First-principles data

compound & symmetry & system & functional & computed lowest direct bandgap [eV] \\
\hline
Mg2Cd2STe3 & Cm & at 1.5 GPa & DFT (PBEsol) & 1.274 \\
rhombohedral Al$_{3}$GaSbAs$_{3}$ & No. 160 & - & evGW0@PBEsol & 1.538 \\